{"formula": "alpha-Al₂O₃", "sg": "R3̄c", "case": "yttrium–germanium defect pair (Y(Al)–Ge(Al)), net charge -1 e", "xc": "DFT-r2SCAN", "remark": "such values missed their lab check", "initial-state chemical shift of the oxygen 1s binding energy for one atom 3.3 Å from the centre of the defect, referenced to the perfect lattice [eV]": -0.56, "initial-state chemical shift of the oxygen 1s binding energy for one atom 3.5 Å from the centre of the defect, referenced to the perfect lattice [eV]": -0.59, "initial-state chemical shift of the oxygen 1s binding energy for one atom 3.7 Å from the centre of the defect, referenced to the perfect lattice [eV]": -1.05, "initial-state chemical shift of the oxygen 1s binding energy for one atom 3.9 Å from the centre of the defect, referenced to the perfect lattice [eV]": -0.65, "initial-state chemical shift of the oxygen 1s binding energy for one atom 4.0 Å from the centre of the defect, referenced to the perfect lattice [eV]": -0.58}
{"formula": "monoclinic ZrO₂", "case": "magnesium–germanium defect pair (Mg(Zr)–Ge(Zr)), net charge -2 e", "xc": "DFT-r2SCAN", "remark": "such values missed their lab check", "initial-state chemical shift of the oxygen 1s binding energy for one atom 0.8 Å from the centre of the defect, referenced to the perfect lattice [eV]": -0.58, "initial-state chemical shift of the oxygen 1s binding energy for one atom 2.2 Å from the centre of the defect, referenced to the perfect lattice [eV]": -0.10, "initial-state ΔEB(O 1s), defective minus perfect crystal, for a single atom 2.4 Å from the defect centre (lower signed value of 2 site types there) [eV]": -0.70, "initial-state O 1s core-level binding energy shift relative to the pristine crystal for an atom 2.4 Å from the defect center (higher value of 2 inequivalent site types at that distance) [eV]": -0.08, "initial-state O 1s core-level binding-energy shift relative to the perfect crystal, averaged over 2 atoms 3.0 Å from the defect center (3rd highest value among 3 site types at that distance) [eV]": -0.78, "initial-state O 1s core-level shift (ΔBE) from pristine bulk for one atom in the shell 3.0 Å from the defect center, ranked 2nd of the shell's 3 site classes by decreasing value [eV]": -0.56}